Calculated properties

Compound	System	Method	Remark	Result
Cl-terminated Si(111)	reaction H(g) + Cl* → HCl(g) (abstraction by a radical) at a surface Si atom, 1.15 nm² cell	RPBE//r2SCAN+rVV10	r2SCAN+rVV10 missed its lab check on barriers	forward reaction barrier from the adsorbed state 0.20 eV; energy of the transition state above the separated reactants 0.25 eV; E_a,rev (from adsorbed products) 1.01 eV; overall energy barrier including desorption (largest rise from any state to a later one) 0.25 eV
non-crystalline SiO2 with 4.1 surface OH groups per square nanometer	reaction O-H* + MoCl5 → O-MoCl4* + HCl, 1.45 nm² cell	HSE06-D3(BJ)//r2SCAN+rVV10	r2SCAN+rVV10 missed its lab check on barriers; a lower path may exist; one patch of a glass that a learned potential made; the slab has a lower form	transition-state energy relative to the adsorbed state 0.64 eV; saddle-point energy relative to the isolated reactants -0.51 eV